Computed values

| crystal | symmetry | theory | result |
|---|---|---|---|
| Pt2V5Ti | No. 115 | r²SCAN | mean Bader basin volume V_Bader of Ti 9.8 Å^3; mean Bader basin volume V_Bader of V 11.2 Å^3; mean Bader basin volume V_Bader of Pt 23.2 Å^3 |
| ScCu4Zn2 | I4/mmm | r²SCAN | nearest-neighbour Cu–Cu distance 2.41 angstrom; nearest-neighbour Zn–Zn distance 2.42 angstrom; nearest-neighbour Sc–Cu distance 2.73 angstrom |
| Bi2PbSe4 | No. 166 | r2SCAN+rVV10 | V/N 29.0 Å3/atom |
| Er2Mo3O10(SeO3)2·H2O | No. 11 | r²SCAN | electron effective mass m* 2.00 m_0 |
| HfDy3Rb3S8 | No. 166 | r2SCAN+rVV10 | effective hole mass parallel to the ab plane 0.59 m_0; hole effective mass along the c axis 11 m_0 |
| MnTlNa2O4 | No. 10 | r2SCAN+U | Neel temperature 45 K; mean-field ordering temperature 102 K; paramagnetic Curie temperature θ_p 73 K; energy width of the spin-wave spectrum 26 meV; spin-wave velocity along the fastest direction 2.0 km s⁻¹; lowest spin-wave speed c_min 0.74 km s⁻¹ |
| KCu2TcBr8 | P-1 | r2SCAN+U+rVV10 | convex hull distance ΔE_hull 45 meV per atom; theoretical density 4.40 g cm⁻³ |
| PaTlLiCl6 | No. 163 | HSE | computed band gap 3.40 eV |
| In2Ag2La | No. 139 | r²SCAN | ΔE_f -0.38 eV atom⁻¹ |
| Hf3Sc2MgN6 | No. 12 | r²SCAN | ratio of absorption cross-section to particle volume for a small sphere suspended in water at wavelengths of 400 to 700 nm 21 μm²/μm³; ratio of absorption cross-section to particle volume for a small sphere suspended in water at wavelengths of 700 to 1350 nm 21 μm²/μm³ |
| CdOH | C2/m | r2SCAN+rVV10 | cadmium 4d occupation number per atom 10; occupied Cd 4d band center relative to the valence band maximum -8.14 eV; oxygen 2p occupation number per atom 5.2; occupied O 2p band center relative to the valence band maximum -4.81 eV; hydrogen 1s occupation number per atom 0.3; occupied H 1s band center relative to the valence band maximum -7.47 eV |
| SrTe2F10 | No. 15 | r2SCAN+rVV10 | electron effective mass along the b axis 1.1 m_0; electron effective mass at 9° from the normal to the ab plane 1.1 m_0; electron mass 9° off the a-axis 1.7 m_0 |
| Tl2Na2B10O17 | No. 15 | r²SCAN | thallium 6s occupation number per atom 1.9; occupied Tl 6s band center relative to the valence band maximum -2.65 eV; thallium 6p occupation number per atom 0.4; occupied Tl 6p band center relative to the valence band maximum -2.10 eV; boron 2p occupation number per atom 1.1; occupied B 2p band center relative to the valence band maximum -5.24 eV |
| NiCu3F6 | No. 12 | r2SCAN+U | zz component of the Ni electric-field-gradient tensor in its principal axis system -2.60 ×10²¹ V/m²; asymmetry parameter of the electric field gradient at Ni 0.04; abs(C_Q) for Ni 10.2 MHz; highest Ni NQR frequency 5.09 MHz |
| VMn2Se6 | No. 12 | r2SCAN+rVV10 | C44 22.1 GPa; C55 21.5 GPa; C66 17.2 GPa; C15 12.1 GPa; C25 4.1 GPa; C35 18.4 GPa |
| Zr6MnAs2 | P-62m | r²SCAN | Zr 4d PDOS at E_F (states/eV/Zr atom) 0.70; Mn 3d PDOS at E_F (states/eV/Mn atom) 0.50; As 4s PDOS at E_F (states/eV/As atom) 0.005; As 4p PDOS at E_F (states/eV/As atom) 0.073 |